BaIrGa<sub>2</sub> (space group P6<sub>3</sub>/mmc) / PBEsol / density of states within about 0.4 eV of the Fermi level 0.702 states/eV per atom
ScBiRu2O6 (space group R3), Hf substituting for Sc, 1 in 4 / HSE12 (remark: doubtful: the average over energy may be far from the value at the Fermi level itself, and can even change the other way) / density of states within about 0.4 eV of the Fermi level 0.253 states/eV per atom
CrP (space group I41md), (100) surface, 10.5 Å film / PBEsol (remark: doubtful) / magnetic moment 0.1 μB per atom
Cs4PbGe3Sb4 (space group Cm) / BEEF-vdW (remark: doubtful: it includes the strain energy of another functional's geometry) / formation energy -0.3 eV per atom